Computed values

| Formula | Case | Functional | CBM effective mass [m₀] |
|---|---|---|---|
| orthorhombic MgSiN2 | carriers: electrons | HSE06 with spin-orbit coupling where it matters, over all directions | 0.37 |